Calculated properties

EV93 predicts that neutral interstitial nitrogen (N_i) in Au8CuGe2 (C2/m, #12) (simulation box of 33 atoms) has a density of states within about 0.4 eV of the Fermi energy of 0.305 states/eV per atom.
GGA-PBEsol predicts that AlB2-type VB2 (P6/mmm) has a density of states within about 0.4 eV of the Fermi energy of 0.401 states/eV per atom.
vdW-DF-cx predicts that a neutral missing gallium atom (VGa) in Ca5GaGe2 (I4/mcm, #140) (simulation box of 32 atoms) has a density of states within about 0.4 eV of the Fermi energy of 0.574 states/eV per atom.
r2SCAN+SOC gives aluminum on the germanium site (AlGe) in Pt2Ge (I4/mmm, #139) (1 in every 8 substituted) a density of states within about 0.4 eV of the Fermi energy of 0.278 states/eV per atom.
GGA-PBEsol gives Pt substituting for Ni in YRh2NiSi2 (Imma) (1 in 6) a density of states within about 0.4 eV of the Fermi energy of 0.398 states/eV per atom.
HSE03 predicts that ZrTi4Co (P4/mmm, #123) has a density of states within about 0.4 eV of the Fermi energy of 0.858 states/eV per atom, a degree of spin polarisation around E_F of 0.32 % and a highest spin moment of any atom of 1.529 Bohr magnetons.
DFT-LDA gives Sc3Si5 (P1, #1) a density of states within about 0.4 eV of the Fermi energy of 0.324 states/eV per atom.
r2SCAN+rVV10 gives tin on the nickel site (SnNi) in Ti2Ni (Fd-3m, #227) (1 in every 8 substituted) a density of states within about 0.4 eV of the Fermi energy of 1.167 states/eV per atom.
GGA-PBEsol predicts that MnNiCu2 (I-4m2, #119) has a density of states within about 0.4 eV of the Fermi energy of 0.479 states/eV per atom, a degree of spin polarisation around E_F of 0.18 % and a highest spin moment of any atom of 3.361 Bohr magnetons.
r2SCAN+SOC gives Ta3Mo5 (I4mm, #107) a density of states within about 0.4 eV of the Fermi energy of 0.508 states/eV per atom.
HSE03 predicts that Pt2CuAl (Pmmm, #47) has a density of states within about 0.4 eV of the Fermi energy of 0.203 states/eV per atom.
HSE06 hybrid DFT predicts that Ti2ZnAl3 (P63/mmc) has a density of states within about 0.4 eV of the Fermi energy of 0.450 states/eV per atom.
GGA-PBEsol predicts that Pd4Zn2GaSn (P4/mmm, #123) has a density of states within about 0.4 eV of the Fermi energy of 0.392 states/eV per atom.
HSE03 gives Nb4WC2N3 (P3m1, #156) a density of states within about 0.4 eV of the Fermi energy of 0.259 states/eV per atom.
AM05 gives a neutral missing silicon atom (VSi) in Ta3Si2 (P4/mbm, #127) (simulation box of 30 atoms) a density of states within about 0.4 eV of the Fermi energy of 0.464 states/eV per atom.
HSE06+D3(BJ) gives ordered Zr0.5Hf0.5S1.5Te0.5 (Cm, #8) a density of states within about 0.4 eV of the Fermi energy of 0.119 states/eV per atom.
r2SCAN meta-GGA gives Ba3Au2In7 (R-3m, #166) a density of states within about 0.4 eV of the Fermi energy of 0.468 states/eV per atom.
SOGGA predicts that Ca2Pt4ZnSi3 (P-4m2) has a density of states within about 0.4 eV of the Fermi energy of 0.518 states/eV per atom.
r2SCAN meta-GGA gives In substituting for Ga in Zr4GaSi (I422) (1 in 4) a density of states within about 0.4 eV of the Fermi energy of 0.774 states/eV per atom.
HSE06 hybrid DFT predicts that a neutral missing sulfur atom (VS) (next to 2 Ta and 1 Zr) in a sheet of Zr2TaS6 (simulation box of 27 atoms) (remark: doubtful) has a density of states within about 0.4 eV of the Fermi energy of 0.259 states/eV per atom.
BLYP predicts that LaZn2GaGe (P4/nmm, #129) has a density of states within about 0.4 eV of the Fermi energy of 0.258 states/eV per atom.
GGA-PBEsol predicts that selenium on the sulfur site (SeS) (3-fold site) in Bi5S8 (F-43m, #216) (1 in every 16 substituted) has a density of states within about 0.4 eV of the Fermi energy of 0.377 states/eV per atom.
DFT-LDA predicts that a neutral arsenic antisite on the phosphorus site (AsP) in In2BPAs2 (Imm2, #44) (simulation box of 30 atoms) has a density of states within about 0.4 eV of the Fermi energy of 0.116 states/eV per atom.
optB88-vdW gives cadmium on the magnesium site (CdMg) in SrMgTiPt2 (I-4m2, #119) (1 in every 5 substituted) a density of states within about 0.4 eV of the Fermi energy of 0.918 states/eV per atom.